Calculated properties

URu₂Si₂ (100) surface [I4/mmm], thickness t = 8.2 Å
functional: hybrid DFT (HSE06)
remark: not the ground state
calculated band gap: 0.0 eV
measured: bulk URu2Si2 (I4/mmm): band gap 0 eV (a metal, no gap)

PbTe₃ (100) surface [P4/nmm], thickness t = 13.4 Å
functional: optPBE-vdW
work function: 4.7 eV

Sr2Zn4AlSn3 [P-4m2], Na substituting for Sr, 1 in 8
functional: hybrid DFT (HSE06)
substitution energy: 1.6 eV

Y₄CoPd (001) surface [C2/c], thickness t = 10.2 Å
functional: MACE-MPA-0 (machine-learned potential)
surface energy: 0.9 J/m²

Pd₂AuSn₄ (110) surface [C2/m], thickness t = 11.2 Å
functional: PET-OMat-S (machine-learned potential)
surface energy: 0.6 J/m²

CsLaTe₂ [P6₃/mmc]
functional: hybrid DFT (HSE06)
remark: doubtful: it includes the strain energy of another functional's geometry
energy of formation: -1.7 eV per atom

K₂Na₂HgAs₂ (112̄0) surface [R3̄m], thickness t = 10.6 Å
functional: DFT (r2SCAN)
ionization potential: 3.2 eV

Y₂PtGa₂, thin film exposing the (010) face, slab thickness of about 8 Å, indexed in the ordered cell, Ga atoms nearest the surface replaced with Ge
functional: hybrid DFT (HSE06)
calculated band gap: 0.0 eV

LaScGa₂ [P4/mmm], Hf incorporated on the La sublattice (Hf_La), 1 in every 8 substituted
functional: hybrid DFT (HSE06)
remark: doubtful: it includes the strain energy of another functional's geometry
substitution energy: 1.5 eV

Zr₃RhCo₂Ga₃ (101̄0) surface [P6̄2m], thickness t = 6.0 Å
functional: HSEsol
remark: doubtful: it includes the strain energy of another functional's geometry
surface energy: 2.5 J/m²

L12 Ni₃Fe, In incorporated on the Ni sublattice (In_Ni), with 16.7% indium
functional: AM05
density of states within about 0.4 eV of the Fermi level: 1.111 states/eV per atom
spin polarisation near the Fermi level: -66.53 %
net spin moment of the cell: 8.272 μB
largest spin moment on one atom: 2.745 μB

gallium monoxide (001) surface [P4₁2₁2], thickness t = 6.7 Å
functional: MACE-MPA-0 (machine-learned potential)
surface energy: 1.2 J/m²